{"compound": "reaction Ti(CH3CH(CH3)O)2* → Ti(CH3CH(CH3)O)(CH3C(CH3)O)* + H* on Si/Ti-terminated Ti5Si3(0001)", "method": "rev-vdW-DF2", "remark": "this method missed its lab check; the program warned about an electronic state", "E_TS − E_IS, with the adsorbed reactant as initial state [eV]": 0.33}
{"compound": "wurtzite GaN", "space_group": "P63mc", "system": "Al on Ga's site next to Fe on Ga's site, net spin 5 μB at charge 0 and 4 μB at charge -1", "method": "r2SCAN + one-dimensional multiphonon theory with HSE06 coupling", "remark": "one charge would lose its carrier to a band; such values missed their lab check badly, and real capture can be far faster", "electron trapping cross-section at 300 K, direct multiphonon mechanism, trap charge 0 before capture [cm²]": 3.5e-20}
{"compound": "Rh(cyclo[C(CHCH3)CHCHCHCH])(chd) adsorbed on Rh(100)", "system": "chd: 1,3-cyclohexadiene", "method": "rev-vdW-DF2", "remark": "this method missed its lab check; a bond is so stretched that an adsorbate may be little more than its pieces; an adsorbate's ring lies on the surface, and has nearly left its metal", "formation energy E_f with respect to solid rhodium and gaseous CH4 and H2 [eV]": 9.20}
{"compound": "RhF6 adsorbed on Al/Rh-terminated RhAl(110) precovered with 15.8 Rh per nm²", "system": "1.01 nm² cell", "method": "RPBE//rev-vdW-DF2", "remark": "the same calculation in rev-vdW-DF2 missed its lab check on clean surfaces; the surface itself rearranges; the program warned about an electronic state; an adsorbed state may be short-lived; it may split as it lands; the clean surface was searched harder than the layer", "E_ads − E_ads(clean surface), positive if weaker [eV]": 1.16}